First-principles data

* O4 Ti1 Zr1 (space group No. 7): PET-OMAD-S (machine-learned potential) atomic volume 10.8 A^3/atom
* Ag1 Cu1 I2 (space group No. 166): PET-OMat-S (machine-learned potential) ΔH<sub>f</sub> -0.14 eV atom⁻¹
* In4AlP4As (space group Imm2), on the lattice of Ga4AlP4As: PBEsol mean nearest-neighbor separation 2.356 Å, average distance from the In site to its 4 nearest neighbors 2.401 Å
* Hf2 Si8 Ti3 Zr3 (space group No. 25), at 3 GPa: PBEsol atomic volume 16.0 A^3/atom